Task: estimate the r2SCAN result for In2GaAlSe3S3 (P1, No. 1).
Answer: electron effective mass 0.08 mₑ

Task: estimate the PBE+D3(BJ) result for copper monoiodide-V.
Answer: electron effective mass 0.20 mₑ
As measured, CuI (F-43m) has an electron mass of 0.3 m_e (from emission band temperature shift, exciton-electron collision emission).

Task: estimate the PBE result for NbTaLi<sub>2</sub>O<sub>6</sub> (C2).
Answer: electron effective mass 1.75 mₑ

Task: estimate the r²SCAN+D3(BJ) result for Ga<sub>12</sub>Te<sub>9</sub>Se<sub>2</sub>S (P31m).
Answer: electron effective mass 0.18 mₑ

Q: What does r²SCAN+rVV10 give for InScO<sub>3</sub> (R-3)?
A: The electron effective mass is 0.45 mₑ.

Task: estimate the optB88-vdW result for HgMg<sub>3</sub>Ge<sub>2</sub>Se<sub>8</sub> (C2).
Answer: electron effective mass 0.12 mₑ

Task: estimate the GLLB-SC result for PbSrTl<sub>2</sub>I<sub>6</sub> (C2/m).
Answer: electron effective mass 0.41 mₑ

Q: What does PBE+D3(BJ) give for Hf2SeS3 (Cm) (remark: doubtful)?
A: The electron effective mass is 0.51 mₑ.

Task: estimate the PBE result for MoMgPbSrO<sub>6</sub> (I-4).
Answer: electron effective mass 1.26 mₑ

Q: What does vdW-DF-cx give for AlCl3 (Pm-3m)?
A: The electron effective mass is 0.20 mₑ.

Task: estimate the GFN1-xTB (tight binding) result for PbGe2Si9C12 (P3m1).
Answer: electron effective mass 0.48 mₑ

Q: What does PBEsol+U give for InVO3 (R-3) (remark: doubtful)?
A: The electron effective mass is 2.40 mₑ.

Task: estimate the PBEsol result for AlInO<sub>3</sub> (R32).
Answer: electron effective mass 0.26 mₑ

Q: What does LDA give for Ca2MoWO8 (I-4) (remark: doubtful)?
A: The electron effective mass is 4.28 mₑ.

Q: What does PBE+D3(BJ) give for ordered In<sub>0.5</sub>Ga<sub>0.5</sub>Se (P-3m1)?
A: The electron effective mass is 0.08 mₑ.

Task: estimate the PBE result for WMoO6 (Pm) (remark: doubtful).
Answer: electron effective mass 0.84 mₑ

Task: estimate the PBE result for ZnTlY<sub>3</sub>AsP<sub>3</sub> (R3m).
Answer: electron effective mass 0.72 mₑ

Q: What does r²SCAN+D3(BJ) give for Sb<sub>8</sub>S<sub>6</sub>Te<sub>5</sub>Se (Pm)?
A: The electron effective mass is 0.29 mₑ.

Task: estimate the rSCAN result for Sn2PbGeSi4O16 (Cm).
Answer: electron effective mass 0.35 mₑ

Q: What does PBE give for Zr<sub>3</sub>CeO<sub>8</sub> (Pm-3m) (remark: doubtful)?
A: The electron effective mass is 5.62 mₑ.

Q: What does r2SCAN give for Bi<sub>2</sub>Cs<sub>4</sub>AsCl<sub>3</sub> (Cm) (remark: doubtful: the gap is so narrow that the bands may be inverted)?
A: The electron effective mass is 4.19 mₑ.

Q: What does r2SCAN give for vacancy-ordered double perovskite cesium hexachlorotellurate(IV)?
A: The electron effective mass is 0.63 mₑ.

Q: What does PBE+D3(BJ) give for In2SeS (R3m)?
A: The electron effective mass is 0.11 mₑ.

Q: What does non-SCC DFTB+LJ (tight binding) give for a sheet of rhombohedral moly disulfide (3 layers)?
A: The electron effective mass is 0.60 mₑ.